Calculated properties

Compound  Space group  Method  Remark  Theoretical density [g cm⁻³]
Ba7Fe5Ge2O20  R-3m  r2SCAN+U  -  5.97
Bi3SbO7  C2221  r2SCAN  -  8.78
tetragonal CaCuSb2  No. 129  r2SCAN  -  6.00
monoclinic Ga2ZrF6  No. 12  r2SCAN+rVV10  -  3.71
cubic Sr2FeGeO6  No. 225  r2SCAN+U  -  5.86
orthorhombic Ti12In3Sb  No. 47  r2SCAN  -  5.99
orthorhombic LaZn2In  No. 51  r2SCAN  elastically unstable  7.16
hexagonal MgHf4InC2  No. 187  r2SCAN  -  10.2
La6AgIn5  Cmmm  r2SCAN  elastically unstable  6.83
rhombohedral C12H24B2F8GdNa5O21  No. 155  r2SCAN+rVV10  -  2.23
Zn8Ga  I4/mmm  r2SCAN  elastically unstable  7.46
Sr2MgN2  Ibam  r2SCAN  elastically unstable  4.43
orthorhombic SrLaScO4  No. 36  r2SCAN  -  5.40
tetragonal MnAu3Zn4  No. 139  r2SCAN  elastically unstable  12.2
tetragonal Ba2Au7Al  No. 115  r2SCAN  -  11.6
monoclinic Ba6SnO2  No. 12  r2SCAN+rVV10  elastically unstable  4.39